[PET-OMat-S (machine-learned potential)] orthorhombic WIrO4(010) surface [Cmmm, No. 65], 13.4 Å thick: surface energy = 1.2 J/m^2
[DFT-PBEsol] orthorhombic Ra2PdO3(001) surface [Immm, No. 71], 6.7 Å thick: surface energy = 0.4 J/m^2
[DFT-r2SCAN] orthorhombic NiTeO4(110) surface [Imma, No. 74], 6.4 Å thick (remark: not the ground state): surface energy = 0.7 J/m^2
[MS-PBEl] tetragonal Mg2PdBi(110) surface [P4/mmm, No. 123], 9.3 Å thick (remark: doubtful: it includes the strain energy of another functional's geometry): surface energy = 0.7 J/m^2
[DFT-PBEsol] orthorhombic La3Al2Sn2(010) surface [Immm, No. 71], 4.6 Å thick: surface energy = 1.1 J/m^2
[HSEsol] tetragonal MgHf2Ir3(101) surface [P4/mmm, No. 123], 12.0 Å thick (remark: doubtful: it includes the strain energy of another functional's geometry): surface energy = 2.5 J/m^2
[DFT-HSE06] Ti3Se [I-4], (110) surface, 14.2 Å film (remark: doubtful: it includes the strain energy of another functional's geometry): surface energy = 1.6 J/m^2
[DFT-r2SCAN] hexagonal ThNiAl(10-10) surface [P-62m, No. 189], 6.0 Å thick: surface energy = 1.6 J/m^2
[PET-OMat-S (machine-learned potential)] tetragonal Fe6Co(101) surface [I4/mmm, No. 139], 8.3 Å thick: surface energy = 2.7 J/m^2
[DFT-HSE06] tetragonal NbPdGa(110) surface [I4mm, No. 107], 6.1 Å thick (remark: doubtful: it includes the strain energy of another functional's geometry): surface energy = 1.9 J/m^2
[PET-OMAD-S (machine-learned potential)] tetragonal Mg2PdSn2(001) surface [I41/amd, No. 141], 14.7 Å thick: surface energy = 0.7 J/m^2
[DFT-r2SCAN] monoclinic Y6C2PS3(010) surface [C2/m, No. 12], 11.3 Å thick: surface energy = 1.9 J/m^2